r²SCAN+rVV10//rev-vdW-DF2 run on PF2O(a) → PFO(a) + F(a) on the Rh(111) facet (remark: not checked against measurements; the slab's lower magnetic state isn't used) finished: Δ_rE for separately adsorbed species = 0.48 eV
optB88-vdW//r²SCAN+rVV10 run on pristine (100) surface of TiN, reaction MoOF4 → MoOF3* + F* at a full inhibitor layer of aniline (bound by aniline → C6H6N* + ½ H2; 4.5 per nm²), less one molecule per cell,, 1.78 nm² surface unit cell (remark: not checked against measurements) finished: reaction energy from the separated reactants to the adsorbed products = -4.36 eV
RPBE//rev-vdW-DF2 run on (CH3)3CN(a) → CH3C(CH2)(CH3)N(a) + H(a) on the Mo(111) facet (remark: not checked against measurements) finished: Δ_rE for separately adsorbed species = -0.01 eV
optB88-vdW//rev-vdW-DF2 run on SiHCH3(a) → CH3(a) + SiH(a) on the nickel (111) surface (remark: not checked against measurements) finished: Δ_rE for separately adsorbed species = 0.47 eV
optB88-vdW//rev-vdW-DF2 run on reaction Ti(CH3)(Cp)* → Ti(CH3)* + (Cp)* on Si-terminated C49-TiSi2(021) (axes a < c < b) (remark: this method puts whole depositions too far uphill) finished: Δ_rE for separately adsorbed species = 1.06 eV
rev-vdW-DF2//r²SCAN+rVV10 run on amorphous SiO2 with 4.1 OH/nm², reaction [C4H9O3P]H* + MoF6 → [C4H9O3P]MoF5* + HF at a full inhibitor layer of butylphosphonic acid (bound by BuPO3H2 + OH* → PC4H10O3* + H2O; 3.4 per nm²), less one molecule per cell,, 1.45 nm² surface unit cell (remark: not checked against measurements; one patch of a glass that a learned potential made; the separated products may be too high; the slab has a lower form) finished: reaction energy from the separated reactants to the separated products = 0.38 eV
rev-vdW-DF2 run on reaction CH3C(O)O* + O* → CH2C(O)O* + OH* on the Ir(111) surface (remark: not checked against measurements) finished: Δ_rE for separately adsorbed species = 0.66 eV
RPBE//r²SCAN+rVV10 run on bare W(110) surface, reaction Ru(tmm)(CO)3 → Ru(CO)3* + tmm* (Ru(tmm)(CO)3 = tricarbonyl(trimethylenemethane)ruthenium), 1.13 nm² surface unit cell (remark: not checked against measurements) finished: reaction energy from the separated reactants to the adsorbed products, with the surface annealed = -2.88 eV